First-principles data

tin oxide (SnO2) in Pnma, on the lattice of PbO2 | HSE06 | calculated smallest valence-to-conduction band gap at the same k-point 2.293 eV [experimental value: SnO2 (P42/mnm): band gap = 3.5 eV (n-type electrode)]
LiNbF6 in C2/m | HSE06 | calculated smallest valence-to-conduction band gap at the same k-point 7.460 eV